DFT results

SnPd2Ca (space group Pmmn, No. 59)
functional: DFT (r2SCAN)
Ca-3d N(EF) per eV per Ca atom: 0.20
Pd-4d N(EF) per eV per Pd atom: 0.22
Sn-5s N(EF) per eV per Sn atom: 0.044
Sn-5p N(EF) per eV per Sn atom: 0.58